| Crystal | System | Theory | Work function Φ [eV] |
|---|---|---|---|
| VCl3 | sheet, -1.2% biaxial strain in its plane | LDA | 5.93 |